At the AM05 level, a neutral Ge vacancy in Hf3Co4Ge2Si2 (Immm) (33-atom cell) shows a DOS near E$_{F}$ (about ±0.4 eV) of 0.700 states/eV per atom.
At the PBEsol level, As$_\text{S}$ (site 1 of 2) in UScS$_{3}$ (Cmcm) (16.7% As doping) shows a DOS near E$_{F}$ (about ±0.4 eV) of 1.263 states/eV per atom, a spin polarisation in the vicinity of the Fermi level of 82.14 %, a total spin moment per cell of 4.292 μB and a maximum local spin moment of 1.905 μB.
At the PBEsol level, Lu$_{4}$PdAuCu$_{2}$ (Pm) shows a DOS near E$_{F}$ (about ±0.4 eV) of 0.651 states/eV per atom, a shear modulus (VRH average) of 32.42 GPa, a Young's modulus (Voigt–Reuss–Hill average) of 87.16 GPa, a highest Γ-point phonon frequency of the simulation cell of 164.4 cm^-1, a formation energy referenced to the Pmc21 phases of Lu$_{2}$AuCu and Lu$_{2}$PdCu of -1.135 meV/atom and a Hill-averaged Poisson ratio of 0.344.
At the PBEsol level, W$_\text{Bi}$ in Pd$_{3}$Bi$_{2}$S$_{2}$ (I2$_{1}$3) (substitution level 1/8) shows a DOS near E$_{F}$ (about ±0.4 eV) of 0.471 states/eV per atom.